DFT results

Ti2V3Si4 [P21/c, #14], (010) facet, 12.8 Å film | HSE06 | workfunction: 3.74 eV
Ta2TiO6 [P42/mnm], (001) surface, 17.8 Å film | HSE06 | workfunction: 3.49 eV
CaPt4Si2 [P42/mnm, #136] | HSE12 | electronic DOS in a window of about ±0.4 eV centered on the Fermi energy: 0.277 states/eV per atom
Ba3Ge2Te6 [I4/mmm], neutral Ba interstitial, 33-atom cell, from the pure elements | r2SCAN | formation energy E_f: -2.35 eV
Ti2NbGe6, film, in (001) orientation,, about 14 Å thick ({0001} on the underlying hexagonal axes) | HISS | electronic DOS in a window of about ±0.2 eV centered on the Fermi energy: 0.470 states/eV per atom
L12 Pt3In [Pm-3m, #221], Ge dopant on a Pt site, 1 in 24 | r2SCAN (remark: doubtful) | substitution energy E_sub: -0.16 eV
ZrS [P4/nmm, #129] | HSE06 | computed band gap: 0.00 eV; vs lab value: ZrS (NaCl type, Fm-3m): band gap 0 eV (a metal, no gap)
TiPo [P63/mmc, #194], (11-20) facet, 7.4 Å film | HSE06 | workfunction: 3.92 eV
ordered Ge0.5Sn0.5Se0.125S0.125Te0.75 [I4mm, #107] | LDA (remark: doubtful: it includes the strain energy of another functional's geometry) | alloy formation enthalpy from the P4mm parent compounds Ge2Sn2STe3 and Ge2Sn2SeTe3: 0.645 meV/atom
CoSe2 [Fd-3m] | PET-OMat-S (machine-learned potential) | E_form: -0.26 eV per atom; vs lab value: CoSe2 (Pa-3): formation enthalpy -105.5 kJ/mol (298.15 K, selected mean of calorimetric and electrochemical cell values)
Ni3In [Pm-3m], Au substituting for Ni, 1 in 24 | r2SCAN | electronic DOS in a window of about ±0.4 eV centered on the Fermi energy: 0.749 states/eV per atom | spin polarization near the Fermi level: -48.72 % | net μ_spin per cell: 6.241 μ_B | highest spin magnetic moment among all atomic sites: 0.412 μ_B
cubic double perovskite Sr2AlTaO6, Na dopant on a Sr site, 1 in 8 | SevenNet-l3i5 (machine-learned potential) | substitution energy E_sub: 3.97 eV
FePb2 [I4/mcm, #140] | SevenNet-l3i5 (machine-learned potential) | E_form: 0.33 eV per atom
ZnIn2SnO6 [R3, #146], neutral Zn on the In site (site 1 of 2), 40-atom cell, from the pure elements | PET-OMat-S (machine-learned potential) | formation energy E_f: 1.64 eV
HfCo5 [F-43m, #216], Rh dopant on a Co site (16-fold site), 1 in 20 | PBEsol | electronic DOS in a window of about ±0.4 eV centered on the Fermi energy: 1.342 states/eV per atom | spin polarization near the Fermi level: -65.48 % | net μ_spin per cell: 25.9 μ_B | highest spin magnetic moment among all atomic sites: 1.668 μ_B
Sn4S5Te3 [Pm], neutral Sn vacancy (site 2 of 4), 24-atom cell | r²SCAN+D3(BJ) | average outward relaxation of the first-neighbor shell around the defect: -0.306 Å | greatest distance moved by any host atom: 2.576 Å